Task: estimate the HSE result for Ti on Hf's site next to interstitial N in monoclinic HfO2 (space group P21/c) (charge 0, spin 1/2, about C1 symmetry, nucleus: O with 1 N at 1.32 Å, 1 Ti at 1.94 Å and 2 Hf at 2.54 to 2.81 Å, part of the defect, 1.32 Å from the atom with the most spin) (remark: this charge is never the stable one).
Answer: p-orbital spin population in the atom's PAW sphere 0.299 electrons